DFT results

According to PBE, monoclinic ordered Mg0.375Zn0.625Te (space group Cm) has a direction-averaged hole mass mh (harmonic mean) of 0.300 mₑ and an alloy formation enthalpy from the P63mc parent compounds MgTe and ZnTe of 13.35 meV atom⁻¹.
At the rev-vdW-DF2 level, As2S2Se (space group I41md) shows a direction-averaged hole mass mh (harmonic mean) of 0.689 mₑ.
According to r²SCAN+D3(BJ), monoclinic Hg3Sb2S2Cl8 (space group C2/m) (remark: doubtful) has a direction-averaged hole mass mh (harmonic mean) of 2.516 mₑ.
According to r²SCAN+D3(BJ), monoclinic PtZrS2Se2 (space group Pm) has a direction-averaged hole mass mh (harmonic mean) of 0.762 mₑ.